Computed values

With HISS, we obtain for the (11-20) facet of Mg2Sc2Pt3 (R-3m) (thickness t = 9.1 Å) a density of electronic states g(E) within roughly 0.2 eV on either side of the Fermi level of 0.434 states/eV per atom.
With r2SCAN+D3(BJ), we obtain for Zr3NbPd2 (P4/mmm) a density of electronic states g(E) within roughly 0.2 eV on either side of the Fermi level of 1.046 states/eV per atom.
Calculations on the (110) facet of PtIn5 (I4/mcm) (thickness t = 3.5 Å) with HISS yield a density of electronic states g(E) within roughly 0.2 eV on either side of the Fermi level of 0.502 states/eV per atom.
Calculations on Sc3Ir2Cu (Cmmm) with HSE06 yield a density of electronic states g(E) within roughly 0.2 eV on either side of the Fermi level of 0.437 states/eV per atom.
Calculations on a thin (001)-oriented layer of Pb8Te (thickness ~10 Å, Sn replacing the outermost Pb atoms) with SG4 yield a density of electronic states g(E) within roughly 0.2 eV on either side of the Fermi level of 0.520 states/eV per atom.
With PBEsol, we obtain for a thin (11-20)-oriented layer of RhCo3Pt (thickness ~8 Å, Ni replacing the outermost Rh atoms) a density of electronic states g(E) within roughly 0.2 eV on either side of the Fermi level of 1.232 states/eV per atom, a spin polarisation in the vicinity of the Fermi level of -43.99 % and a largest on-site spin moment of 1.968 Bohr magnetons.
With N12, we obtain for the (010) facet of Zr4BTe4 (C2/m) (thickness t = 7.5 Å) a density of electronic states g(E) within roughly 0.2 eV on either side of the Fermi level of 0.396 states/eV per atom.
With r2SCAN+rVV10, we obtain for the (100) surface of Sc5Al3 (I4/mmm) (10.9 Å film) a density of electronic states g(E) within roughly 0.2 eV on either side of the Fermi level of 1.094 states/eV per atom.
With HSE03, we obtain for InBi3Te4 (I4/mmm) a density of electronic states g(E) within roughly 0.2 eV on either side of the Fermi level of 0.482 states/eV per atom.
Calculations on the (010) facet of Pd5NiGeSi2 (Amm2) (thickness t = 22.5 Å) with r2SCAN+rVV10 yield a density of electronic states g(E) within roughly 0.2 eV on either side of the Fermi level of 0.216 states/eV per atom.
Calculations on a thin (001)-oriented layer of WCr (thickness ≈ 13 Å, indexed as {110} in the underlying cubic cell, Ti substituted for the outermost Cr) with PBEsol yield a density of electronic states g(E) within roughly 0.2 eV on either side of the Fermi level of 0.764 states/eV per atom.
With r2SCAN+SOC, we obtain for the (010) facet of platinum dibismuthide (Pnnm) (thickness t = 10.2 Å) a density of electronic states g(E) within roughly 0.2 eV on either side of the Fermi level of 0.475 states/eV per atom.
Calculations on the (100) facet of CaAuAl (P4/nmm) (thickness t = 15.0 Å) with MS-B86bl (remark: doubtful) yield a density of electronic states g(E) within roughly 0.2 eV on either side of the Fermi level of 0.578 states/eV per atom.
With PBEsol, we obtain for the (101) surface of Ir5Rh4Co (P4/mmm) (10.6 Å film) a density of electronic states g(E) within roughly 0.2 eV on either side of the Fermi level of 1.304 states/eV per atom, a spin polarisation in the vicinity of the Fermi level of -2.25 % and a largest on-site spin moment of 1.423 Bohr magnetons.
Calculations on the (110) facet of Mg4Pd5Au (P4/mmm) (thickness t = 4.5 Å) with r2SCAN (remark: doubtful) yield a density of electronic states g(E) within roughly 0.2 eV on either side of the Fermi level of 0.285 states/eV per atom.
With HSE06, we obtain for the (100) facet of Ni3Sb (I4/mmm) (thickness t = 3.7 Å) a density of electronic states g(E) within roughly 0.2 eV on either side of the Fermi level of 0.463 states/eV per atom.
Calculations on a (100) film of SrMgAg (about 8 Å thick (on the ordered crystal's own axes), with Pt for the outermost Ag) with PBEsol (remark: doubtful) yield a density of electronic states g(E) within roughly 0.2 eV on either side of the Fermi level of 0.631 states/eV per atom.
With HSE06, we obtain for ordered Zr0.5Ti0.5Si0.5Ge0.5 (Pm) a density of electronic states g(E) within roughly 0.2 eV on either side of the Fermi level of 0.276 states/eV per atom.
Calculations on a thin (100)-oriented layer of Pt2AgZn2 (approximately 7 Å thick, indexed in the ordered unit cell, with Rh on the outermost Pt sites) with MVS yield a density of electronic states g(E) within roughly 0.2 eV on either side of the Fermi level of 0.695 states/eV per atom.
With HSE06, we obtain for the (010) facet of Pt3Cu7 (C2/m) (thickness t = 5.6 Å) a density of electronic states g(E) within roughly 0.2 eV on either side of the Fermi level of 0.252 states/eV per atom.
With MS-B86bl, we obtain for a thin (10-10)-oriented layer of SrPtZn (approximately 12 Å thick, indexed in the ordered unit cell, with La on the outermost Sr sites) (remark: doubtful) a density of electronic states g(E) within roughly 0.2 eV on either side of the Fermi level of 0.431 states/eV per atom.
Calculations on Ta2WMo (P4mm) with r2SCAN yield a density of electronic states g(E) within roughly 0.2 eV on either side of the Fermi level of 0.593 states/eV per atom and a mean Fermi speed of 7.155 10⁵ m/s.
With r2SCAN, we obtain for the (10-10) facet of Sc3Zn4Si2 (P-62m) (thickness t = 5.6 Å) a density of electronic states g(E) within roughly 0.2 eV on either side of the Fermi level of 0.446 states/eV per atom.
With PBEsol, we obtain for the (110) facet of Ta8Sn (I4/mmm) (thickness t = 6.9 Å) a density of electronic states g(E) within roughly 0.2 eV on either side of the Fermi level of 1.404 states/eV per atom.
Calculations on the (001) surface of WV2O6 (P42/mnm) (17.2 Å film) with r2SCAN yield a density of electronic states g(E) within roughly 0.2 eV on either side of the Fermi level of 0.316 states/eV per atom and a largest on-site spin moment of 1.671 Bohr magnetons.
Calculations on the (001) surface of Ni2Al5 (C2/c) (6.6 Å film) with HSE03 yield a density of electronic states g(E) within roughly 0.2 eV on either side of the Fermi level of 0.348 states/eV per atom.
Calculations on the (11-20) facet of Sc2NS (P63/mmc) (thickness t = 6.6 Å) with optPBE-vdW yield a density of electronic states g(E) within roughly 0.2 eV on either side of the Fermi level of 0.567 states/eV per atom.
Calculations on the (111) facet of Pd2Ni6N (Fm-3m) (thickness t = 12.7 Å) with r2SCAN yield a density of electronic states g(E) within roughly 0.2 eV on either side of the Fermi level of 1.260 states/eV per atom.
Calculations on a two-dimensional structure of Co2AsTe2 (P63/mmc) (1L nanosheet) with LDA yield a density of electronic states g(E) within roughly 0.2 eV on either side of the Fermi level of 0.617 states/eV per atom.
With r2SCAN, we obtain for the (110) facet of Mn4Co3Ni (P4/mmm) (thickness t = 4.0 Å) a density of electronic states g(E) within roughly 0.2 eV on either side of the Fermi level of 0.650 states/eV per atom, a spin polarisation in the vicinity of the Fermi level of -48.48 % and a largest on-site spin moment of 4.112 Bohr magnetons.
Calculations on the (11-20) facet of Ba2PdCuP2 (P-6m2) (thickness t = 6.2 Å) with GAM yield a density of electronic states g(E) within roughly 0.2 eV on either side of the Fermi level of 0.622 states/eV per atom.
With EV93, we obtain for MnPt4Ni5 (P4/m) a density of electronic states g(E) within roughly 0.2 eV on either side of the Fermi level of 1.115 states/eV per atom, a spin polarisation in the vicinity of the Fermi level of -54.30 % and a largest on-site spin moment of 3.569 Bohr magnetons.